Calculated properties

SnF$_4$(001), ligand transfer F* + BCl3 → Cl* + BFCl2, which hands Cl to a top Sn atom (originally bonded to 6 F; already with 1 Cl in place of as many F), 1.65 nm² slab cell / rev-vdW-DF2//r2SCAN+rVV10 (remark: r2SCAN+rVV10 missed its lab check on barriers; the product has a lower form) / overall energy barrier, desorption included (largest energy rise from any state to any later state) 0.80 eV
bare Ge(001)-2×1 surface, reaction Al(CH3)3(g) → Al(CH3)2* + CH3* (dissociative adsorption; the two halves go to the two atoms of one dimer) at whichever two nearby dimer atoms give the lowest path (bare Ge and bare Ge), in-plane supercell area 2.56 nm² / HSE06-D3(BJ)//r2SCAN+rVV10 (remark: not checked against measurements) / product energy referenced to the separated reactants -2.06 eV